compound & space group & system & method & remark & E$_{form}$ [eV per atom] \\
\hline
W2Ta2S3Te3Se2 & P3m1 & - & rVV10 & - & -0.5 \\
NbMoCSi & P3m1 & - & PET-OMat-S (machine-learned potential) & - & -0.2 \\
Al$_{6}$SnAu & P4/nmm & 2 + 2 superlattice & PBE & doubtful: it includes the strain energy of another functional's geometry & 0.0 \\
Sn4TeSSe2 & P4/mmm & 3 + 3 superlattice & PBEsol & - & -0.4 \\